With GGA-PBEsol, we obtain for SnAl2ZnO6 (space group R3, no. 146) an elastic stiffness constant C13 of 103.9 GPa, an elastic stiffness constant C33 of 307.3 GPa, an elastic stiffness constant C44 of 87.57 GPa, a ν (Hill average) of 0.281, a polycrystalline longitudinal elastic wave velocity vl of 7.660 km s⁻¹ and a transverse wave speed cT in a polycrystalline solid of 4.227 km s⁻¹.

Calculations on InAsO3 (space group R3m, no. 160) with GGA-PBEsol yield an elastic stiffness constant C13 of 47.92 GPa, an elastic stiffness constant C33 of 90.75 GPa, an elastic stiffness constant C44 of 15.06 GPa, a ν (Hill average) of 0.373, a polycrystalline longitudinal elastic wave velocity vl of 4.729 km s⁻¹ and a transverse wave speed cT in a polycrystalline solid of 2.126 km s⁻¹.

With GGA-PBEsol, we obtain for CuPdBa2 (space group R3m, no. 160) an elastic stiffness constant C13 of 6.96 GPa, an elastic stiffness constant C33 of 22.65 GPa, an elastic stiffness constant C44 of 3.15 GPa, a direction-averaged Drude plasma frequency of 3.351 eV, an ωp (basal plane) of 3.463 eV and an ωp ∥ c of 3.116 eV.

With GGA-PBEsol, we obtain for Cu3KSSe (space group P3m1, no. 156) an elastic stiffness constant C13 of 13.16 GPa, an elastic stiffness constant C33 of 18.57 GPa, an elastic stiffness constant C44 of 15.04 GPa, a ν (Hill average) of 0.250, a polycrystalline longitudinal elastic wave velocity vl of 2.969 km s⁻¹ and a transverse wave speed cT in a polycrystalline solid of 1.714 km s⁻¹.

Calculations on MoVZr (space group P3m1, no. 156) with GGA-PBEsol yield an elastic stiffness constant C13 of 134.1 GPa, an elastic stiffness constant C33 of 197.7 GPa, an elastic stiffness constant C44 of 69.66 GPa, a direction-averaged Drude plasma frequency of 5.148 eV, an ωp (basal plane) of 4.694 eV and an ωp ∥ c of 5.954 eV.

With r²SCAN, we obtain for Ba3Se2Te (space group P-3m1, no. 164) an elastic stiffness constant C13 of 24.57 GPa, an elastic stiffness constant C33 of 52.80 GPa, an elastic stiffness constant C44 of 28.38 GPa, a ν (Hill average) of 0.248, a polycrystalline longitudinal elastic wave velocity vl of 3.563 km s⁻¹ and a transverse wave speed cT in a polycrystalline solid of 2.061 km s⁻¹.

Calculations on RuIrW2 (space group P4/mmm, no. 123) with r²SCAN yield an elastic stiffness constant C13 of 251.3 GPa, an elastic stiffness constant C33 of 535.7 GPa, an elastic stiffness constant C44 of 198.5 GPa, a ν (Hill average) of 0.291, a polycrystalline longitudinal elastic wave velocity vl of 5.537 km s⁻¹ and a transverse wave speed cT in a polycrystalline solid of 3.008 km s⁻¹.

With GGA-PBEsol, we obtain for MgZr2Ge (space group P4/mmm) an elastic stiffness constant C13 of 80.50 GPa, an elastic stiffness constant C33 of 132.3 GPa, an elastic stiffness constant C44 of 82.60 GPa, a direction-averaged Drude plasma frequency of 4.739 eV, an ωp (basal plane) of 4.912 eV and an ωp ∥ c of 4.373 eV.

Calculations on ordered CaMnSn0.75Ge0.25 (space group I4mm, no. 107) with GGA-PBEsol (remark: not the ground state) yield an elastic stiffness constant C13 of 36.66 GPa, an elastic stiffness constant C33 of 74.00 GPa, an elastic stiffness constant C44 of 26.54 GPa, a maximum site-projected spin moment of 3.321 μ_B, a ν (Hill average) of 0.273 and a polycrystalline longitudinal elastic wave velocity vl of 4.125 km s⁻¹.

Calculations on YMg2 (space group P6/mmm, no. 191) with HSE06 yield an elastic stiffness constant C13 of 22.51 GPa, an elastic stiffness constant C33 of 52.14 GPa, an elastic stiffness constant C44 of 21.50 GPa, a ν (Hill average) of 0.222, a polycrystalline longitudinal elastic wave velocity vl of 5.129 km s⁻¹ and a transverse wave speed cT in a polycrystalline solid of 3.066 km s⁻¹.

With GGA-PBEsol, we obtain for CuNiRhTa (space group I-4m2, no. 119) an elastic stiffness constant C13 of 206.6 GPa, an elastic stiffness constant C33 of 346.8 GPa, an elastic stiffness constant C44 of 119.4 GPa, a ν (Hill average) of 0.334, a polycrystalline longitudinal elastic wave velocity vl of 5.314 km s⁻¹ and a transverse wave speed cT in a polycrystalline solid of 2.656 km s⁻¹.

With GGA-PBEsol, we obtain for BiK2LiBr6 (space group R3, no. 146) an elastic stiffness constant C13 of 12.44 GPa, an elastic stiffness constant C33 of 18.71 GPa, an elastic stiffness constant C44 of 5.36 GPa, a ν (Hill average) of 0.363, a polycrystalline longitudinal elastic wave velocity vl of 2.465 km s⁻¹ and a transverse wave speed cT in a polycrystalline solid of 1.142 km s⁻¹.

With GGA-PBEsol, we obtain for PtRh2Ir (space group I4/mmm, no. 139) an elastic stiffness constant C13 of 226.3 GPa, an elastic stiffness constant C33 of 497.6 GPa, an elastic stiffness constant C44 of 206.7 GPa, a direction-averaged Drude plasma frequency of 7.831 eV, an ωp (basal plane) of 8.313 eV and an ωp ∥ c of 6.765 eV.

Calculations on NaBSiS4 (space group I-4, no. 82) with GGA-PBEsol yield an elastic stiffness constant C13 of 33.01 GPa, an elastic stiffness constant C33 of 53.31 GPa, an elastic stiffness constant C44 of 20.25 GPa, a ν (Hill average) of 0.320, a polycrystalline longitudinal elastic wave velocity vl of 5.461 km s⁻¹ and a transverse wave speed cT in a polycrystalline solid of 2.807 km s⁻¹.

With LDA, we obtain for La2AsSe (space group P4/mmm) an elastic stiffness constant C13 of 20.77 GPa, an elastic stiffness constant C33 of 206.6 GPa, an elastic stiffness constant C44 of 27.66 GPa, a ν (Hill average) of 0.265, a polycrystalline longitudinal elastic wave velocity vl of 4.658 km s⁻¹ and a transverse wave speed cT in a polycrystalline solid of 2.635 km s⁻¹.

With HSE06, we obtain for ordered AlAs0.5Sb0.5 (space group P-4m2, no. 115) an elastic stiffness constant C13 of 46.92 GPa, an elastic stiffness constant C33 of 100.4 GPa, an elastic stiffness constant C44 of 47.68 GPa, a ν (Hill average) of 0.255, an empirically predicted hardness HV of 5.722 GPa and a polycrystalline longitudinal elastic wave velocity vl of 5.362 km s⁻¹.

Calculations on HgCdMgSe3 (space group P-4m2, no. 115) with GGA-PBEsol yield an elastic stiffness constant C13 of 44.04 GPa, an elastic stiffness constant C33 of 58.16 GPa, an elastic stiffness constant C44 of 21.57 GPa, a ν (Hill average) of 0.365, a polycrystalline longitudinal elastic wave velocity vl of 3.481 km s⁻¹ and a transverse wave speed cT in a polycrystalline solid of 1.604 km s⁻¹.

With rVV10, we obtain for LaHF2 (space group R3m, no. 160) an elastic stiffness constant C13 of 22.92 GPa, an elastic stiffness constant C33 of 66.61 GPa, an elastic stiffness constant C44 of 20.50 GPa and a ν (Hill average) of 0.270.

With GGA-PBEsol, we obtain for Sc2GaAlN4 (space group P3m1) an elastic stiffness constant C13 of 123.2 GPa, an elastic stiffness constant C33 of 220.7 GPa, an elastic stiffness constant C44 of 56.84 GPa, a ν (Hill average) of 0.330, a polycrystalline longitudinal elastic wave velocity vl of 7.858 km s⁻¹ and a transverse wave speed cT in a polycrystalline solid of 3.962 km s⁻¹.

With LDA, we obtain for InSbSSe2 (space group P3m1, no. 156) an elastic stiffness constant C13 of 21.04 GPa, an elastic stiffness constant C33 of 49.23 GPa, an elastic stiffness constant C44 of 10.09 GPa and a ν (Hill average) of 0.311.

Calculations on Al2PtV (space group P4/mmm, no. 123) with HSE06 yield an elastic stiffness constant C13 of 134.4 GPa, an elastic stiffness constant C33 of 254.5 GPa, an elastic stiffness constant C44 of 105.3 GPa, a ν (Hill average) of 0.324, a polycrystalline longitudinal elastic wave velocity vl of 5.617 km s⁻¹ and a transverse wave speed cT in a polycrystalline solid of 2.868 km s⁻¹.

Calculations on TiGe3C4 (space group P3m1, no. 156) with GGA-PBEsol yield an elastic stiffness constant C13 of 75.92 GPa, an elastic stiffness constant C33 of 382.7 GPa, an elastic stiffness constant C44 of 60.85 GPa, a ν (Hill average) of 0.267, a polycrystalline longitudinal elastic wave velocity vl of 7.604 km s⁻¹ and a transverse wave speed cT in a polycrystalline solid of 4.289 km s⁻¹.

Calculations on CdTlAsCl6 (space group P312, no. 149) with GGA-PBEsol yield an elastic stiffness constant C13 of 14.54 GPa, an elastic stiffness constant C33 of 18.28 GPa, an elastic stiffness constant C44 of 8.09 GPa, a ν (Hill average) of 0.342, a polycrystalline longitudinal elastic wave velocity vl of 2.727 km s⁻¹ and a transverse wave speed cT in a polycrystalline solid of 1.337 km s⁻¹.

With GGA-PBEsol, we obtain for ordered Mg0.4Cd0.2Zn0.4Se (space group R3m, no. 160) an elastic stiffness constant C13 of 35.95 GPa, an elastic stiffness constant C33 of 94.12 GPa, an elastic stiffness constant C44 of 15.13 GPa, a ν (Hill average) of 0.345, a polycrystalline longitudinal elastic wave velocity vl of 4.153 km s⁻¹ and a transverse wave speed cT in a polycrystalline solid of 2.019 km s⁻¹.

With optPBE-vdW, we obtain for CdSiS3 (space group R-3) an elastic stiffness constant C13 of 31.02 GPa, an elastic stiffness constant C33 of 103.8 GPa, an elastic stiffness constant C44 of 5.21 GPa and a ν (Hill average) of 0.381.

Calculations on AlB2P2As (space group I-4m2, no. 119) with GGA-PBEsol yield an elastic stiffness constant C13 of 74.25 GPa, an elastic stiffness constant C33 of 247.9 GPa, an elastic stiffness constant C44 of 99.52 GPa, a ν (Hill average) of 0.211, an empirically predicted hardness HV of 13.37 GPa and a polycrystalline longitudinal elastic wave velocity vl of 8.399 km s⁻¹.

With GGA-PBEsol, we obtain for ZnAuZrSc (space group P4mm, no. 99) an elastic stiffness constant C13 of 108.3 GPa, an elastic stiffness constant C33 of 125.5 GPa, an elastic stiffness constant C44 of 55.39 GPa, a direction-averaged Drude plasma frequency of 3.306 eV, an ωp (basal plane) of 3.528 eV and an ωp ∥ c of 2.811 eV.

With GGA-PBEsol, we obtain for WLaN2 (space group P4/mmm, no. 123) an elastic stiffness constant C13 of 100.9 GPa, an elastic stiffness constant C33 of 199.2 GPa, an elastic stiffness constant C44 of 94.38 GPa, a direction-averaged Drude plasma frequency of 5.595 eV, an ωp (basal plane) of 6.183 eV and an ωp ∥ c of 4.175 eV.

Calculations on TaWMoRh (space group P4mm) with GGA-PBEsol yield an elastic stiffness constant C13 of 207.2 GPa, an elastic stiffness constant C33 of 385.0 GPa, an elastic stiffness constant C44 of 103.5 GPa, a direction-averaged Drude plasma frequency of 4.993 eV, an ωp (basal plane) of 5.050 eV and an ωp ∥ c of 4.879 eV.

With BEEF-vdW, we obtain for PtTi2 (space group I4/mmm, no. 139) an elastic stiffness constant C13 of 122.0 GPa, an elastic stiffness constant C33 of 207.7 GPa, an elastic stiffness constant C44 of 98.04 GPa, a ν (Hill average) of 0.295, a polycrystalline longitudinal elastic wave velocity vl of 5.071 km s⁻¹ and a transverse wave speed cT in a polycrystalline solid of 2.735 km s⁻¹.

Calculations on Ge3C (space group P3m1) with LDA yield an elastic stiffness constant C13 of 54.03 GPa, an elastic stiffness constant C33 of 260.6 GPa, an elastic stiffness constant C44 of 59.30 GPa, a ν (Hill average) of 0.258, an empirically predicted hardness HV of 9.010 GPa and a polycrystalline longitudinal elastic wave velocity vl of 5.582 km s⁻¹.

Calculations on Mg2Hg2ZnTe5 (space group R3m) with GGA-PBEsol yield an elastic stiffness constant C13 of 27.11 GPa, an elastic stiffness constant C33 of 65.67 GPa, an elastic stiffness constant C44 of 11.62 GPa, a ν (Hill average) of 0.347, a polycrystalline longitudinal elastic wave velocity vl of 3.169 km s⁻¹ and a transverse wave speed cT in a polycrystalline solid of 1.535 km s⁻¹.